First-principles data

* Rh (Fm-3m), tantalum atoms randomly occupying rhodium lattice sites, c = 2.9/100 per lattice site, no phonons, direction-averaged: PBEsol + Kubo-Greenwood residual resistivity 7.8 μΩ cm, residual resistivity per defect concentration 2.7 μΩ cm per % of sites
* Al3Sc (Pm-3m), zirconium atoms randomly occupying scandium lattice sites, Sc-site fraction 23%, overall site fraction 5.8/100, no phonons, direction-averaged: r2SCAN + Kubo-Greenwood on PBEsol geometries (remark: the extrapolation to zero broadening is over 20% unsure) residual resistivity 6.3 μΩ cm, residual resistivity per defect concentration 1.1 μΩ cm per % of sites
* W (Im-3m), indium atoms randomly occupying tungsten lattice sites, c = 12.0/100 per lattice site, no phonons, direction-averaged: PBEsol + Kubo-Greenwood (remark: spin-orbit coupling, which is left out, would probably raise it) residual resistivity 141 μΩ cm, residual resistivity per defect concentration 12 μΩ cm per % of sites
* NiSi (Pnma), molybdenum atoms randomly occupying nickel lattice sites, Ni-site fraction 6%, overall site fraction 3.1/100, no phonons, direction-averaged: PBEsol + Kubo-Greenwood (remark: a cell changed shape, which a film might not allow) residual resistivity 76.9 μΩ cm, residual resistivity per defect concentration 25 μΩ cm per % of sites
* Al3Ti (I4/mmm), chemical (antisite) disorder, D0₂₂, LRO parameter 0.50 (1 = perfect order, 0 = random), FM starting configuration, no lattice vibrations, orientation-averaged, spin channels conducting in parallel: PBEsol + Kubo-Greenwood (remark: not checked against measurements; spin mixing could raise it; a cell changed shape, which a film might not allow; relaxed without spin) residual resistivity 145 μΩ cm
* RuAl (Pm-3m), randomly placed Ta atoms on Al sites, 6.1 per 100 lattice sites, or 12% of the Al sites, atoms at rest, averaged over directions: r2SCAN + Kubo-Greenwood on PBEsol geometries residual resistivity 24.7 μΩ cm, residual resistivity per defect concentration 4.0 μΩ cm per % of sites
* Al3Zr (Pm-3m), chemical (antisite) disorder, LRO parameter 0.00, ordered = 1, random = 0, no phonons, orientation-averaged: LDA + Kubo-Greenwood on PBEsol geometries (remark: not checked against measurements; the lattice partly rebuilt itself on relaxing; a cell changed shape, which a film might not allow) residual resistivity 147 μΩ cm
* Al3Y (P63/mmc), antisite disorder, long-range order parameter 0.75, where 1 is ordered and 0 random, atoms at rest, averaged over directions: LDA + Kubo-Greenwood on PBEsol geometries (remark: not checked against measurements; the lattice partly rebuilt itself on relaxing) residual resistivity 103 μΩ cm
* HfN (Fm-3m), fluorine atoms randomly occupying nitrogen lattice sites, N-site fraction 24%, overall site fraction 12.0/100, no phonons, direction-averaged: LDA + Kubo-Greenwood on PBEsol geometries (remark: the lattice partly rebuilt itself on relaxing; a cell changed shape, which a film might not allow) residual resistivity 157 μΩ cm, residual resistivity per defect concentration 13 μΩ cm per % of sites
* RhSi (Pnma), chlorine atoms randomly occupying silicon lattice sites, Si-site fraction 12%, overall site fraction 6.0/100, no phonons, direction-averaged: r2SCAN + Kubo-Greenwood on PBEsol geometries (remark: the host has few or slow carriers, so it may be off severalfold; a cell changed shape, which a film might not allow) residual resistivity 273 μΩ cm, residual resistivity per defect concentration 46 μΩ cm per % of sites
* Ta (Im-3m), magnesium atoms randomly occupying tantalum lattice sites, c = 12.0/100 per lattice site, no phonons, direction-averaged: PBEsol + Kubo-Greenwood residual resistivity 57.1 μΩ cm, residual resistivity per defect concentration 4.8 μΩ cm per % of sites
* NZr (Fm-3m), sulfur atoms randomly occupying nitrogen lattice sites, N-site fraction 24%, overall site fraction 12.0/100, no phonons, direction-averaged: r2SCAN + Kubo-Greenwood on PBEsol geometries residual resistivity 49.7 μΩ cm, residual resistivity per defect concentration 4.1 μΩ cm per % of sites
* CW (P-6m2), titanium atoms randomly occupying tungsten lattice sites, W-site fraction 24%, overall site fraction 11.8/100, no phonons, direction-averaged: r2SCAN + Kubo-Greenwood on PBEsol geometries residual resistivity 111 μΩ cm, residual resistivity per defect concentration 9.4 μΩ cm per % of sites
* LaSi2 (I41/amd), randomly placed Si atoms on La sites, 6.2 per 100 lattice sites, or 19% of the La sites, atoms at rest, averaged over directions: PBEsol + Kubo-Greenwood (remark: many defects may have changed form on relaxing; not fully relaxed) residual resistivity 63.3 μΩ cm, residual resistivity per defect concentration 10 μΩ cm per % of sites